Computed values

At the DFT (r2SCAN) level, Al$_3$Cu$_2$NiTiY$_2$ (space group Amm2) shows an electron-phonon coupling strength λ of 0.740 and a mean free path of electrons at 300 K of 2.117 nm.
At the DFT (r2SCAN) level, MoTi$_3$Si$_2$ (space group Fmm2) shows an electron-phonon coupling strength λ of 0.435 and a mean free path of electrons at 300 K of 3.402 nm.
At the DFT (r2SCAN) level, MoWNbC$_3$ (space group Cm) shows an electron-phonon coupling strength λ of 0.500 and a mean free path of electrons at 300 K of 4.814 nm.
According to DFT (PBEsol), infinite-layer CuSrO$_2$ (+3.6% strain applied along the [110] axis) has an electron-phonon coupling strength λ of 0.167 and a mean free path of electrons at 300 K of 16.35 nm.
According to DFT (r2SCAN), ScAlIn (space group F-43m) has an electron-phonon coupling strength λ of 0.378 and a mean free path of electrons at 300 K of 4.918 nm.
According to DFT (r2SCAN), Al$_2$Sc$_6$CO (space group Fm$\bar{3}$m) has an electron-phonon coupling strength λ of 0.200 and a mean free path of electrons at 300 K of 8.089 nm.
At the DFT (r2SCAN) level, SnPdTi$_6$ (space group Pm$\bar{3}$) shows an electron-phonon coupling strength λ of 0.660 and a mean free path of electrons at 300 K of 1.603 nm.
According to DFT (r2SCAN), TiTaN$_2$ (space group Cmc2$_1$) (fixed TaWN$_2$ cell) has an electron-phonon coupling strength λ of 0.567 and a mean free path of electrons at 300 K of 2.700 nm.